We ran the study of adsorption in HSE06+D4 (starting from r2SCAN's structures) on a (11-20) slab of Bi6TeO12 (#148) and found that its hydrogen adsorption energy E_ads at the HSE06-D4 level is 0.273 eV.